Computed values

## Rb$_{3}$BAs$_{2}$ (space group No. 15)
r2SCAN results
total (electronic + ionic) dielectric constant: 8.3

## PbMgO$_{2}$ (space group No. 62), pressurized to 8 GPa
r2SCAN results
total (electronic + ionic) dielectric constant: 17.7